DFT results

r2SCAN meta-GGA run on an O vacancy with added 2 H near the interface of amorphous La2O3 on amorphous HfO2, 0.5 Å into the amorphous HfO2 from interface 1 (remark: one site in one model; not checked against measurements) finished: binding energy (positive if bound) relative to 2 separate atoms of interstitial H 3.5 Å into the amorphous HfO2 (Fermi level at the CBM of amorphous La2O3) = 0.49 eV